Computed values

Crystal, Symmetry, Case, Functional, Remark, Result
Ru3Ti5, P4/mmm, "biaxial ε∥ = +0.8%, (100) plane", GGA-PBEsol, -, electronic DOS in a window of about ±0.2 eV centered on the Fermi energy 0.712 states/eV per atom; total energy per atom referenced to zero strain 2.264 meV per atom; mean in-plane stress σ∥ (positive = tensile) 3.127 GPa
TbMg4La3, P4/mmm, -, GGA-PBEsol, -, ρ 4.808 g/cc; average nearest-neighbor distance 3.339 angstrom; unit-cell edge length a 3.868 angstrom; mean bond length between the Tb site and its 8 nearest neighbours 3.272 angstrom
Pb2SnZn3As3Sb3, Cm, -, r²SCAN, -, "electronic DOS in a window of about ±0.4 eV centered on the Fermi energy 0.103 states/eV per atom; VRH shear modulus G 23.43 GPa; polycrystalline Young's modulus (Hill) 60.19 GPa; Hill-averaged Poisson ratio 0.284; speed of sound (longitudinal, polycrystalline) 3.521 km s⁻¹; polycrystalline transverse sound velocity 1.933 km s⁻¹"
SnTiSr2O6, Pmm2, -, B3LYP+SOC, -, computed minimum direct band gap 4.792 eV
Ni3Co3Ge2Si4, Pm, -, r²SCAN, -, unit-cell edge length a 5.640 angstrom; cell length b 3.225 angstrom; unit cell dimension c 7.732 angstrom; ρ 7.233 g/cc; average nearest-neighbor distance 2.313 angstrom; angle between the a and c axes of the conventional cell 94.80 deg
C6H12As2O8, P-1, -, rVV10, -, computed minimum direct band gap 2.024 eV
SnAlPd2, P21/c, -, HISS+SOC, -, electronic DOS in a window of about ±0.4 eV centered on the Fermi energy 0.218 states/eV per atom
W3S2Se2Te2, P3m1, at p = 1 GPa, rev-vdW-DF2, -, mean atomic volume 21 Å³/atom
C3H6N10Se3, P1, at 2 GPa, r²SCAN+D3(BJ), -, unit-cell edge length a 3.930 angstrom; cell length b 7.330 angstrom; unit cell dimension c 8.481 angstrom; ρ 2.913 g/cc; average nearest-neighbor distance 1.308 angstrom
TlMg7, P-6m2, -, MACE-MPA-0 (machine-learned potential), -, heat of formation 0.0 eV atom⁻¹
VLi3Te4, P-43m, -, PBEsol+DMFT, -, largest long-lived d-shell local moment in the paramagnetic state 0.000 μB; max. d-shell μ_inst 1.780 μB
Zn3Mg2S4Se, Imm2, -, HSE, -, heat of formation -1.1 eV atom⁻¹
Fe3Pt2Mn3, R-3m, -, HSE, not the ground state, mean atomic volume 15 Å³/atom
CaB2GeO6, R-3, -, MACE-MPA-0 (machine-learned potential), -, "C44 47.39 GPa; Hill-averaged Poisson ratio 0.268; speed of sound (longitudinal, polycrystalline) 7.625 km s⁻¹; polycrystalline transverse sound velocity 4.293 km s⁻¹; elastic-constant Debye temperature TD 652.6 K"
Na3Mn2SbO6, C2/m, -, rMS-RPBEl, -, net magnetization 0.0 μB per atom
Ti2Sr2Sb2OF2, I4/mmm, "biaxially strained by +2% in the (001) plane, cell otherwise fixed", r²SCAN, -, electronic DOS in a window of about ±0.2 eV centered on the Fermi energy 0.424 states/eV per atom; total energy per atom referenced to zero strain 9.697 meV per atom; mean in-plane stress σ∥ (positive = tensile) 3.943 GPa
K2NiF4-type Ca2GeO4, -, "biaxial ε∥ = +0.75%, (001) plane", r²SCAN, -, electron effective mass 0.43 m₀
CuNiY, Pmma, "biaxial ε∥ = -1%, (100) plane", r²SCAN, -, electronic DOS in a window of about ±0.2 eV centered on the Fermi energy 0.639 states/eV per atom; total energy per atom referenced to zero strain 1.097 meV per atom; mean in-plane stress σ∥ (positive = tensile) -0.971 GPa
LuIn2Ga2N5, Immm, -, WC, -, computed band gap 0.6 eV
ZrTi3O8, P-42m, -, M06-SX, -, computed minimum direct band gap 4.784 eV
C16H14IN3Te2, P1, -, rVV10, doubtful, directionally averaged hole effective mass (harmonic mean) 2.323 m₀
InAlSi2S6, P312, -, mBJ, -, electron effective mass 0.34 m₀
Co7Mo2Nb4, R3m, "biaxially strained by +3.6% in the (0001) plane, cell otherwise fixed", GGA-PBEsol, doubtful, total energy per atom referenced to zero strain 53.05 meV per atom
VAu3, Pm-3m, -, PET-OMat-S (machine-learned potential), -, "speed of sound (longitudinal, polycrystalline) 2.998 km s⁻¹; polycrystalline transverse sound velocity 0.884 km s⁻¹; elastic-constant Debye temperature TD 115.5 K"